Simulation summary

Formula & Symmetry & System & Method & Result \\
\hline
tetragonal SnCsBr3 & - & -1.5% biaxial strain in the (001) plane & M06-2X & calculated E_g^dir 3.448 eV \\
SrSiF6 & R-3 & - & DFT-HSE06 & calculated E_g^dir 9.372 eV \\
CaNaAuGeS4 & C2 & - & AM05 & calculated E_g^dir 1.598 eV \\
C5H12Cl2N4OZn & #2 & at 3 GPa & DD-PBE0 & calculated E_g^dir 7.295 eV \\
In2CF2 & #164 & - & DFT-HSE06 & calculated E_g^dir 0.409 eV \\
Cs2SCl2Br4 & #139 & on the lattice of Cs2SeCl2Br4 & DFT-HSE06 & calculated E_g^dir 2.878 eV \\
TiCaF6 & #225 & +2% biaxial strain in the (001) plane & GLLB-SC & calculated E_g^dir 8.103 eV \\
PbNiH6 & #166 & +2.4% biaxial strain in the (10-10) plane, other dimensions held & DFT-HSE06 & calculated E_g^dir 3.225 eV; strain energy E_s 2.685 meV atom⁻¹; avg. in-plane stress (+ = tension) 2.263 GPa \\